[r2SCAN-D4//ωB97X-D3(BJ)] gas-phase dissociative electron attachment e⁻ + AlH2Me → AlHMe⁻ + H (remark: not checked against measurements): 0 K thermochemical threshold energy = 2.66 eV
[ωB97X-D3(BJ)] gaseous VI3⁻, quartet, anion of: vanadium triiodide: ω_1 (harmonic, 6 modes in ascending order) = 32 1/cm, ω_2 (harmonic, 6 modes in ascending order) = 33 1/cm, ω_3 (harmonic, 6 modes in ascending order) = 71 1/cm, ω_4 (harmonic, 6 modes in ascending order) = 146 1/cm, ω_5 (harmonic, 6 modes in ascending order) = 275 1/cm, ω_6 (harmonic, 6 modes in ascending order) = 275 1/cm
[r2SCAN+rVV10] (0001)-oriented α-Al₂O₃ with 0.7 HF/nm² adsorbed on a previously adsorbate-free surface, surface unit cell of 1.37 nm²: mean Bader charge before modification of surface Al bonded to 1 F of the added atoms = 2.55 e, ⟨q_Bader⟩ after modification, surface Al coordinated by 1 added F = 2.59 e, average backbond length to O before the modification for surface Al bound to 1 of the added F (intact backbonds only) = 1.687 Å, d_bb(Al–O), mean over intact back bonds, after modification, surface Al bonded to 1 added F = 1.774 Å
[r2SCAN+rVV10] wurtzite-type CoO(0001) surface with a bridging OH coverage of 5.7 nm⁻² (model of the native oxide of Co), reaction Ru(EtCp)2 → C14H17Ru* + H* (by C-H scission; Ru(EtCp)2 = bis(ethylcyclopentadienyl)ruthenium) at a full inhibitor layer of aniline (bound by aniline + OH* → C6H6N* + H2O; 3.6 per nm²), 1.40 nm² surface unit cell (remark: not checked against measurements; other bonds change too): E(adsorbed products) − E(separated reactants) = 0.49 eV
[PBEsol ΔSCF on r2SCAN+rVV10 geometries] AlN(0001) with 0.75 ML NH₂ and 0.25 ML NH₃ together capping every top Al atom, Cl atom (bonded to B; accepting 2 H bonds from N; one of 3 alike) of intact adsorbed BCl3, adsorbed at a surface density of 1.00 × 10¹⁴ per cm² (remark: not checked against measurements; the slab has an unscreened polarization field): Cl 2p3/2 binding energy minus that of Cl bonded to B in gaseous BCl₃ = -3.79 eV
[PBE0-D3(BJ)/SMD//B3LYP-D4 with no outer waters] aqueous conversion of [CeF2(H2O)6]²⁺ (dodecahedral, singlet) to [CeF2(H2O)7]²⁺ (tricapped trigonal prismatic, singlet), balanced with H2O(l) (remark: not checked against measurements): standard Gibbs energy change (ΔG°, 25 °C) = 25.8 kJ/mol
[ωB97X-D3(BJ)] reactant complex (RC) for the ligand-exchange reaction AlH(CH₃)₂ + Zn(C₂H₅)₂ → Al(C₂H₅)(CH₃)₂ + ZnH(C₂H₅) in the gas phase, 2S+1 = 1: entropy relative to the separated reactants at 298 K and 1 bar = -180.7 J/(mol K), bond length d_Al–Zn of the additional bond between the two reacting species = 2.51 Å, Mayer bond order of the additional Al–Zn bond between the two reactants = 0.16, bond length d_C–Zn of the additional bond between the two reacting species = 2.61 Å, Mayer bond order of the additional C–Zn bond between the two reactants = 0.15, total Hirshfeld charge of the reactant 1 fragment = -0.19 e
[scalar-relativistic r2SCAN] isolated system of one neutral beryllium atom and one neutral neon atom, lowest-energy electronic solution found, interaction potential in units of the bare nucleus–nucleus Coulomb energy (remark: not checked against measurements): Coulomb screening function at an internuclear distance of 1.2 Å = 0.00786, Coulomb screening function at an internuclear distance of 1.3 Å = 0.00599, Coulomb screening function at an internuclear distance of 1.4 Å = 0.00484, Coulomb screening function at an internuclear distance of 1.5 Å = 0.00409, Coulomb screening function at an internuclear distance of 1.6 Å = 0.00356, Coulomb screening function at an internuclear distance of 1.8 Å = 0.00276
[rev-vdW-DF2] α-cristobalite SiO2(101) with 4.9 single silanols per nm², band of the O-H stretch of weakly hydrogen-bonded OH bonded to Si (one mode per cell) at the reacting site before the step O-HfCl3* + H2S → O-HfCl2(SH)* + HCl (earlier: HfCl4 binds at O-H and loses Cl as HCl), 1.6 nm² cell (remark: not checked against measurements): per-cell infrared absorption intensity for light polarized normal to the surface = 120 km/mol
[transition-state theory on optB88-vdW//r2SCAN+rVV10] clean (111) facet of Cu, reaction Ru(EtCp)2 → C14H17Ru* + H* (by C-H scission; Ru(EtCp)2 = bis(ethylcyclopentadienyl)ruthenium) at a full inhibitor layer of 2,2,6,6-tetramethyl-3,5-heptanedione (enol) (bound by Hthd → C11H19O2* + ½ H2; 1.3 per nm²), less one molecule per cell,, 1.48 nm² supercell, gas pressure 10 Pa (remark: not checked against measurements; an unconfirmed saddle; assumes that the H is carried off; no path to this product was searched; the inhibitors move aside, over an unknown barrier; with estimated vibrations): log10 of the net turnover frequency in s⁻¹ at 150 °C, neglecting competing reactions = -4.0, log10 of the net turnover frequency in s⁻¹ at 250 °C, neglecting competing reactions = -3.0, log10 of the net turnover frequency in s⁻¹ at 350 °C, neglecting competing reactions = -2.5
[r2SCAN+rVV10] SiH2(NHtBu)2 adsorbed on bare InP(110), coverage 0.68 per nm², intact (remark: this method missed its lab check): adsorption energy E_ads (negative = exothermic) = -1.34 eV
[rev-vdW-DF2] single Pd atom on unsupported 1H-phase TaS₂ monolayer with one substitutional O at an upper-face S site, landing site when arriving from above, periodic 48-atom sheet: electron work function at the surface on the atom's side = 5.67 eV
[rev-vdW-DF2] cyclo[C(CHCH₂)CHCHCHCHCH]* on Mo(110) (remark: this method missed its lab check): E_ads (negative if bound) = -4.04 eV, formation energy (reference species: CH₄(g), H₂(g)) = 4.87 eV
[ωB97M-V//r2SCAN+rVV10] N2 adsorbed on β-Si3N4(0001) with 6.0 F and 6.0 NH per nm², coverage 0.67 per nm², intact (remark: not checked against measurements): adsorption energy E_ads (negative = exothermic) = -0.16 eV
[a collision-limit estimate on r2SCAN-D4//PBE0-D3(BJ)] gas-phase reaction PdCl2(PMe3)2 → PdCl2(PMe3) + PMe3 (remark: not checked against measurements): log10 of an upper bound on the high-pressure rate constant in s⁻¹ at 200 °C = 0.0, log10 of an upper bound on the high-pressure rate constant in s⁻¹ at 300 °C = 3.4, log10 of an upper bound on the high-pressure rate constant in s⁻¹ at 400 °C = 5.7
[PBEsol (partly with r2SCAN force constants) + T-matrix and Boltzmann transport] zinc-blende GaP (F-43m), Mo on Ga's site, charge +1, 2 unpaired electrons, no free-carrier scattering, 1e20 defects/cm³ (remark: the same calculation in r2SCAN missed its lab check on dopants that give free carriers; the defect's scattering is probably a little low; leaves out scattering by the defect's spin or reorientation; from a small supercell, whose images affect the defect strongly): phonon thermal conductivity at 300 K with defect-induced force-constant changes but no mass difference = 57.5 W/mK
[r2SCAN] wurtzite zinc oxide, defect pair of Ga replacing Zn and a vacancy on the Zn sublattice, charge -1, atom: Ga with 4 O at 1.81 to 1.89 Å, part of the defect: net Bader charge on Ga in the ground state = 1.86 e
[BEEF-vdW + harmonic transition-state theory on rescaled rev-vdW-DF2 geometries and vibrations] inward diffusion of O at the Al/Ir-terminated IrAl(110) surface, 2.0 O atoms/nm², from its most stable site on the surface to that up to 2.15 Å deep (remark: not checked against measurements): rate constant at 200 °C expressed as log₁₀(k/s⁻¹) = -25.8, rate constant at 300 °C expressed as log₁₀(k/s⁻¹) = -19.0, rate constant at 400 °C expressed as log₁₀(k/s⁻¹) = -14.2
[r2SCAN+rVV10] bare (100) face of TiN, reaction Ru(EtCp)2 → C14H17Ru* + H* (by C-H scission, on the surface's metal atoms; Ru(EtCp)2 = bis(ethylcyclopentadienyl)ruthenium) at a full inhibitor layer of butanethiol (bound by BuSH → C4H9S* + ½ H2; 5.6 per nm²), 1.78 nm² surface unit cell (remark: not checked against measurements; from a constrained structure, not a true saddle; its electronic state is in doubt; the inhibitors move aside, over an unknown barrier; the reference layer relaxed to a lower form): activation barrier from the adsorbed state = 4.28 eV
[one-shot HSE06 on r2SCAN+rVV10 orbitals and geometries] free-standing brookite TiO₂ nanosheet with (010) faces and 7 cation layers, indices defined for lattice constants 9.2, 5.4, 5.1 Å, nothing adsorbed (remark: not checked against measurements; the k-mesh can miss a band edge): IP (average of both sides) = 8.25 eV
[ωB97M-V//r2SCAN+rVV10] InMe3 adsorbed on Si(100)-(2×1), with one F on each dimer atom, non-dissociative adsorption, θ = 0.85 nm⁻² (remark: not checked against measurements; at best metastable, as a reacted form is lower in r2SCAN+rVV10): adsorption energy E_ads (negative = exothermic) = -0.56 eV
[r2SCAN-D4//ωB97X-D3(BJ) (ωB97X-V for some structures)] gas-phase reaction MoOF4 + SiH(NH2)3 → MoH(OSi(NH2)3)F4, second reactant: a molecular model of a hydride on nitride; surface modeled: silicon nitride (remark: not checked against measurements; the new group bends back onto the metal, which a surface may not allow): enthalpy of reaction at 298 K = -43.4 kJ/mol
[RPBE//rev-vdW-DF2] SiHI2 adsorbed on Si-terminated PtSi(011) (axes b < a < c) precovered with 3.8 CH2CHCH2 per nm², 1.58 nm² surface supercell (remark: the same calculation in rev-vdW-DF2 missed its lab check on clean surfaces): formation energy taking HI(g), SiH₄(g) and H₂(g) as reference states = -1.05 eV, shift in adsorption energy vs. the clean surface (positive if weaker) = 0.80 eV
[r2SCAN-D4//ωB97X-D3(BJ)] gas-phase ion-pair formation e⁻ + MoCpCl → MoCl⁺ + Cp⁻ + e⁻ (remark: not checked against measurements): 0 K thermochemical threshold energy = 10.22 eV